wurtzite gallium mononitride [P6_3mc, no. 186], interstitial rhodium (Rh_i), charge 0, spin 1/2, about C1 symmetry, nucleus: Ga with 4 N at 1.91 to 2.04 Å and 1 Rh at 2.50 Å, 2.5 Å from the atom with the most spin | PBEsol on HSE06 geometries | e²qQ/h for ⁶⁹Ga -20.0 MHz | Voronoi spin population of the atom 0.007 electrons